Computed values

compound & system & functional & remark & result \\
\hline
adsorbed Al(CH$_3$CH(CH$_2$)CH$_3$)F$_2$ on the Al-terminated (10-11) facet of Ni$_2$Al$_3$ & - & detailed balance with unit sticking on r2SCAN+rVV10//rev-vdW-DF2 & the same calculation in rev-vdW-DF2 missed its lab check on binding energies & log10(k$_{des}$/s⁻¹) at 200 °C -9.7; log10(k$_{des}$/s⁻¹) at 300 °C -4.9; log10(k$_{des}$/s⁻¹) at 400 °C -1.5 \\
bare GaN(10-10) & band of the antisymmetric Ga-N stretch of N bonded to three Ga and Hf (mixed with the skeletal bend at Ga bonded to four N; the 3rd highest in wavenumber of 3 such; 3 modes per cell) at the reacting site after the step Hf(NMe2)4 → Hf(NMe2)3* + NMe2*, 1.0 nm² cell & r2SCAN+rVV10 & the product may have lower forms & average length of the stretching bonds 2.036 angstrom; Cartesian force constant of the bonded pair projected onto the bond axis 3.6 eV/Å²; relative contribution of the named vibration to the band 26 % \\
the reaction Rh(CH3)(PF3)2* → Rh(PF3)2* + CH3* on Rh(100) & - & harmonic transition-state theory on optB88-vdW//rev-vdW-DF2 & the same calculation in rev-vdW-DF2 missed its lab check on barriers; a bond is so stretched that an adsorbate may be little more than its pieces; the barrier may be far too high, as the path may not begin at the reactant's lowest pose & log10(k$_f$/s⁻¹) at 200 °C 9.5; log10(k$_f$/s⁻¹) at 300 °C 10.1; log10(k$_f$/s⁻¹) at 400 °C 10.5 \\
β-Si$_3$N$_4$(0001) terminated with 6.0 NH$_2$/nm² and 6.0 NH/nm² & etch step (*N)2(*NH)Si(NH2) + HF(g) + H2O(g) → (*N)2SiF(NH2)···*NH2 + H2O(g) (HF adding across the Si-N back bond (to *NH), with H2O as the proton's relay), cell area 1.50 nm² & ωB97M-V//r2SCAN+rVV10 with a CCSD(T) cluster correction & not checked against measurements; a better way to the gas may need less & ΔE$_{des}$ of the gaseous product 0.66 eV \\
the aqueous cleavage of the Ti-N bond of Ti(NH2)3-NHTi(NH2)3 (a cluster model of a nitrogen-rich nitride of Ti) by acid hydrolysis with H3O⁺ & 3 further explicit waters, etchant at 1 mol/L, hydrolysis & ωB97M-V/SMD//B3LYP-D4 & this method missed its lab check; the metal has fewer neighbors than in many solids, so may react far more easily than its film; the metal may hold too few waters; ωB97M-V's barriers on metals are below measured ones; forms with a further bridge, which can be much lower, were left out & ΔG‡ component at 25 °C from the electronic energy in vacuum 99.2 kJ mol⁻¹; continuum solvation contribution to ΔG‡ at 25 °C -48.7 kJ mol⁻¹; zero-point correction to the Gibbs free energy barrier at 25 °C -3.3 kJ mol⁻¹; entropic component of the activation free energy (−TΔS, 25 °C) 4.0 kJ mol⁻¹ \\
adlayer of atomic Al on Al-terminated D023-ZrAl3(110) & A = 1.47 nm² & rev-vdW-DF2 & lies above a mixture of thinner and denser layers in rev-vdW-DF2 & Φ(θ = 4.1 nm⁻²) 4.36 eV; average net Bader charge on each adsorbate at 4.1 nm^-2 -0.01 e; Φ(θ = 6.1 nm⁻²) 4.32 eV; Φ(θ = 8.2 nm⁻²) 4.12 eV; average net Bader charge on each adsorbate at 8.2 nm^-2 0.03 e; Φ(θ = 10.2 nm⁻²) 4.34 eV \\
wurtzite-structure AlN containing 4.17 at.% indium and 4.17 at.% lutetium relative to total cations & stress-free, one Al$_{44}$In$_2$Lu$_2$N$_{48}$ SQS, homogeneous ferroelectric reversal along the path through the layered-hexagonal nonpolar reference & r2SCAN+rVV10 & - & mean anion displacement relative to the cations 1.180 angstrom; path-averaged dynamical charge of the anion -2.97 e \\
oxygen-vacancy–nitrogen complex near the interface of Al$_2$O$_3$-capped GaN(0001) & Ga-face (0001) GaN/a-Al$_2$O$_3$ interface 1, 0.8 Å into the Al$_2$O$_3$ & DFT (r2SCAN) & one site in one model; a lower structure may be missing; not checked against measurements & final-minus-initial energy of the passivation reaction, exchanging atoms with molecular N$_2$, at E$_F$ = E$_v$ + E$_g$/2 of GaN -0.28 eV; reaction energy for defect + NH$_3$ → passivated defect + 3/2 H$_2$ (negative if exothermic), Fermi level at midgap of GaN 0.71 eV \\